| formula | space group | case | method | remark | result |
|---|---|---|---|---|---|
| MgZrPtAg(110) surface | F-43m | 4.6 Å film | DFT (r2SCAN) | - | density of states within about 0.2 eV of the Fermi level 0.813 states/eV per atom |
| TiP2O6F2 | P-3m1 | free-standing 2D crystal, 2 layers | r2SCAN+D3(BJ) | - | calculated band gap 2.81 eV |
| Ta2C | Pnma | - | hybrid DFT (HSE06) | - | bulk modulus 282 GPa |
| H2MnSeO5 | C2/c | neutral H vacancy, 36-atom cell | DFT (LDA) | not the ground state | net spin moment of the cell 19 μB; largest spin moment on one atom 4.740 μB |